Formula	Symmetry	System	Theory	Remark	Highest-frequency Γ mode without LO–TO splitting [1/cm]
trigonal ScCo₂ZnGe₂	No. 164	-	MACE-MPA-0 (machine-learned potential)	without LO-TO splitting	230
orthorhombic W₅Ag	No. 65	(001)-plane biaxial strain: +1%	MACE-MPA-0 (machine-learned potential)	without LO-TO splitting	161